Computed values

With r2SCAN+rVV10, we obtain for Pm-3m LaZn(100) on Cmcm ZrSi2(010) an ideal work of separation of 3.60 J/m², a shortest interatomic distance across the interface of 3.09 Å and a V$_{CPD}$ of -2.43 eV.